DFT results

Calculations on CoSb (space group P63/mmc) (on the lattice of CoAs) with LAK yield a magnetization M of 0.00 μB/atom.
Calculations on ErHf (space group P-6m2) with PBEsol yield a magnetization M of 1.15 μB/atom.
With r²SCAN, we obtain for InVCSn (space group P3m1) (at 1 GPa) a magnetization M of 0.43 μB/atom.
With PBEsol, we obtain for B20 manganese silicide (ε_biax = -1.5% in the (001) plane) a magnetization M of 0.42 μB/atom. As measured, unstrained MnSi (P213) has a saturation moment per atom of 0.2 μB (below Curie temperature).